- NiGaGe(110) slab (F-43m, No. 216), no spin: DFT-r2SCAN γ_surf 1.23 J/m^2
- HfZr4C5(001) slab (I4/mmm, No. 139): DFT-r2SCAN γ_surf 1.70 J/m^2
- D8₈ Mn5Si3(11-22) slab: DFT-r2SCAN γ_surf 1.74 J/m^2
- CuAlTeS(101) slab (I2_12_12_1, No. 24): r2SCAN+rVV10 γ_surf 0.47 J/m^2
- Ti6AlSb(111) slab (Pm-3, No. 200): DFT-PBEsol γ_surf 1.89 J/m^2
- LaAg2Bi2(151) slab (Cmcm, No. 63): r2SCAN+rVV10 γ_surf 0.84 J/m^2
- Zr3Fe4Si4(001) slab (Immm, No. 71): r2SCAN+rVV10 γ_surf 2.33 J/m^2
- Sr3MoO6(21-34) slab (R-3, No. 148): DFT-r2SCAN γ_surf 0.77 J/m^2